Task: estimate the hybrid DFT (HSE06) result for NaCa2AgBr6 [R3].
Answer: calculated band gap 4.59 eV

Task: estimate the DFT (LDA) result for TaNa2RbSe4 [I-42m].
Answer: calculated band gap 1.91 eV

Task: estimate the DD-RSH-CAM result for Cs2O8IBr [I-4m2] (+1.5% biaxial strain in the (001) plane, other dimensions held).
Answer: calculated band gap 8.25 eV

Task: estimate the HISS+SOC result for CsHS [P2_1/m] (on the lattice of RbHS).
Answer: calculated band gap 4.76 eV

Q: What does HISS give for ordered In0.2Ga0.2Al0.6P [R3m]?
A: The calculated band gap is 2.09 eV.

Task: estimate the HISS+SOC result for ordered Mg0.2Hg0.8S0.2Te0.8 [I-4m2] (at 1.5 GPa).
Answer: calculated band gap 0.68 eV

Task: estimate the DFT-PBEsol result for marcasite-type RuAs2 [Pnnm].
Answer: calculated band gap 0.44 eV
As measured, it has a band gap of 0.8 eV.

Q: What does LC-ωPBE give for monoclinic Mo2ZrO8 [C2/c]?
A: The calculated band gap is 9.79 eV.

Task: estimate the hybrid DFT (HSE06) result for 2H-SiC [P6_3mc] (+1.6% uniaxial strain along [1-100]).
Answer: calculated band gap 3.23 eV
Experimentally, unstrained SiC (2H, P63mc) has a band gap of 3.3 eV.

Task: estimate the hybrid DFT (HSE06) result for Sn8AgIn [C222] (on the lattice of AgAuSn8).
Answer: calculated band gap 0.00 eV

Task: estimate the DFT (LDA) result for ordered Co2NiAl2.5In0.5 [I4/mmm].
Answer: calculated band gap 0.00 eV

Task: estimate the HSE06+D3(BJ) result for InSeH [P1].
Answer: calculated band gap 2.40 eV

Task: estimate the HISS result for ordered Sn0.8Ge0.2Te [I4] (+2.25% shear strain between [100] and [001]).
Answer: calculated band gap 0.54 eV

Task: estimate the GW (G0W0 from PBEsol) result for Ga2HgSe2 [C2/m].
Answer: calculated band gap 1.73 eV

Task: estimate the hybrid DFT (HSE06) result for Ga3CdCa [F222].
Answer: calculated band gap 0.00 eV

Q: What does B3LYP give for MgNaRbO2 [C2/c] (+3% biaxial strain in the (001) plane)?
A: The calculated band gap is 4.29 eV.